- hexagonal Cu2 La1 (space group No. 191): AM05 (remark: doubtful: it includes the strain energy of another functional's geometry) ΔHf -0.1 eV atom⁻¹
- monoclinic zirconium diselenide (space group No. 14): r2SCAN+D3(BJ) ΔHf -1.5 eV atom⁻¹
- tetragonal Ag1 Li1 O1 (space group No. 139): PBE ΔHf -1.0 eV atom⁻¹
- monoclinic Cd2 La1 Na1 P4 Zn2 (space group No. 6): PET-MAD-S 1.6 (machine-learned potential) ΔHf -0.7 eV atom⁻¹